compound, method, remark, result
cubic V3Sn (100) on a hexagonal Mg (0001) substrate, r2SCAN+rVV10, -, work of interfacial separation 1.76 J/m²; d_min (film–substrate) 2.74 Å; interfacial contact potential 0.508 eV
orthorhombic Ba2ZnSb2 (010) on a rhombohedral Sb2Te2Se (0001) substrate, r2SCAN+rVV10, -, work of interfacial separation 0.492 J/m²; d_min (film–substrate) 3.51 Å; interface dipole potential step ΔV -1.15 eV
Cm AlGa3N4(010) [wurtzite (11-20)] on Pca21 Bi2MoO6(120), r2SCAN+rVV10, -, work of interfacial separation 1.24 J/m²; d_min (film–substrate) 1.78 Å; interface dipole potential step ΔV 0.248 eV
cubic ZnSe2 (100) on a half-Heusler HoNiSb (100) substrate, r2SCAN+rVV10, -, work of interfacial separation 1.89 J/m²; d_min (film–substrate) 2.33 Å; interface dipole potential step ΔV 0.897 eV
HfO2 (010) (Pbca) on a β-TeO3 (01-12) substrate, r2SCAN+rVV10, -, work of interfacial separation 2.94 J/m²; d_min (film–substrate) 1.90 Å; interface dipole potential step ΔV -1.58 eV
hexagonal Na3As (10-11) on a Ruddlesden-Popper Ba2ZrS4 (001) substrate, r2SCAN+rVV10, -, work of interfacial separation 0.650 J/m²; d_min (film–substrate) 2.73 Å; interface dipole potential step ΔV -0.511 eV
orthorhombic SiS2 (010) on a cubic BaO (100) substrate, r2SCAN+rVV10, -, work of interfacial separation 0.224 J/m²; d_min (film–substrate) 3.59 Å; interface dipole potential step ΔV 0.128 eV
R-3c IrF3(0001) on Pnma SrCO3(100), r2SCAN+rVV10, -, work of interfacial separation 1.48 J/m²; d_min (film–substrate) 2.01 Å; interface dipole potential step ΔV 2.39 eV
cubic AlP (110) on an orthorhombic Au2O3 (010) substrate, r2SCAN+rVV10, -, work of interfacial separation 3.85 J/m²; d_min (film–substrate) 1.81 Å; interface dipole potential step ΔV -0.205 eV
"tetragonal Ta3B2 (100) on a fcc Cu (110) substrate, coincidence cell 2", r2SCAN+rVV10, -, work of interfacial separation 4.53 J/m²; d_min (film–substrate) 2.06 Å; interfacial contact potential -0.945 eV
Al-terminated Ti2AlN (0001) (211 MAX type)/Pb (111) interface, r2SCAN+rVV10, -, work of separation (WoS) 1.33 J/m²; work of adhesion (capped at twice the metal surface energy) 0.931 J/m²; contact angle 0 deg; interface distance d_int 2.56 Å
pyrochlore Lu2Sn2O7 (110) on a tetragonal ZrO2 (100) substrate, r2SCAN+rVV10, -, work of interfacial separation 1.90 J/m²; d_min (film–substrate) 2.02 Å; interface dipole potential step ΔV 0.173 eV
cubic CsCl (110) on a tetragonal BaS3 (001) substrate, r2SCAN+rVV10, -, work of interfacial separation 0.165 J/m²; d_min (film–substrate) 3.52 Å; interface dipole potential step ΔV -0.210 eV
P-3m1 SrZn2As2(10-11) on Fm-3m NaBr(100), r2SCAN+rVV10, -, work of interfacial separation 0.467 J/m²; d_min (film–substrate) 3.02 Å; interface dipole potential step ΔV 0.472 eV
"Fd-3m YNi2(110) on Im-3m V(110), fit 2", r2SCAN+rVV10, -, work of interfacial separation 4.35 J/m²; d_min (film–substrate) 2.19 Å; interfacial contact potential -0.858 eV
bcc W (110) on a cubic BP (110) substrate, r2SCAN+rVV10, this method failed a lab check: work of separation, work of interfacial separation 3.89 J/m²
hexagonal ScTe (10-10) on a trigonal ZrTe2 (0001) substrate, r2SCAN+rVV10, -, work of interfacial separation 0.235 J/m²; d_min (film–substrate) 3.37 Å; interfacial contact potential -1.45 eV
tetragonal CuInS2 (110) on a perovskite KMgH3 (110) substrate, r2SCAN+rVV10, -, work of interfacial separation 1.09 J/m²; d_min (film–substrate) 1.93 Å; interface dipole potential step ΔV 0.997 eV
cubic CdS (110) on a cubic CsHgF3 (110) substrate, r2SCAN+rVV10, -, work of interfacial separation 0.734 J/m²; d_min (film–substrate) 2.16 Å; interface dipole potential step ΔV 0.722 eV
fcc Cu (111) on a hexagonal Ba4Ta2O9 (0001) substrate, r2SCAN+rVV10, this method failed a lab check: work of separation, work of interfacial separation 0.295 J/m²
cubic CaO (100) on a trigonal MgAl2C2 (0001) substrate, r2SCAN+rVV10, -, work of interfacial separation 0.746 J/m²; d_min (film–substrate) 1.95 Å; interface dipole potential step ΔV -1.96 eV
"fcc Ag (111) on a tetragonal Ca4As2O (001) substrate, coincidence cell 2", r2SCAN+rVV10, this method failed a lab check: work of separation, work of interfacial separation 1.07 J/m²
"fergusonite PrNbO4 (010) on a cubic Si (110) substrate, coincidence cell 2", r2SCAN+rVV10, -, work of interfacial separation 0.973 J/m²; d_min (film–substrate) 1.73 Å; interface dipole potential step ΔV -1.34 eV
"cubic RuSi (110) on a cubic NaF (100) substrate, coincidence cell 2", r2SCAN+rVV10, -, work of interfacial separation 0.446 J/m²; d_min (film–substrate) 1.71 Å; interface dipole potential step ΔV 2.24 eV
cubic GaAs (110) on a cubic Bi4Si3O12 (110) substrate, r2SCAN+rVV10, -, work of interfacial separation 0.518 J/m²; d_min (film–substrate) 1.84 Å; interface dipole potential step ΔV 0.513 eV
hexagonal Sc5Si3 (10-10) on a hexagonal WC (10-11) substrate, r2SCAN+rVV10, -, work of interfacial separation 3.89 J/m²; d_min (film–substrate) 2.39 Å; interfacial contact potential -1.18 eV
"Pm-3m NdHg(110) on Fm-3m KF(100), fit 2", r2SCAN+rVV10, this method failed a lab check: work of separation, work of interfacial separation 0.558 J/m²
hexagonal BN (0001) on a tetragonal CuGaSe2 (101) substrate, r2SCAN+rVV10, -, work of interfacial separation 0.237 J/m²; d_min (film–substrate) 3.14 Å; interface dipole potential step ΔV -0.220 eV
"cubic ZnSe (110) on a rhombohedral Bi2Se3 (0001) substrate, coincidence cell 2", r2SCAN+rVV10, -, work of interfacial separation 0.199 J/m²; d_min (film–substrate) 3.37 Å; interface dipole potential step ΔV -0.0351 eV
hexagonal Mo2GaC (0001) on a monoclinic B4C (010) substrate, r2SCAN+rVV10, this method failed a lab check: work of separation, work of interfacial separation 4.44 J/m²
fcc Ag (111) on a hexagonal MoSe2 (0001) substrate, r2SCAN+rVV10, this method failed a lab check: work of separation, work of interfacial separation 0.771 J/m²
"bcc Li (100) on a D03 Fe3Al (111) substrate, coincidence cell 3", r2SCAN+rVV10, -, work of interfacial separation 2.00 J/m²; d_min (film–substrate) 2.47 Å; interfacial contact potential -0.729 eV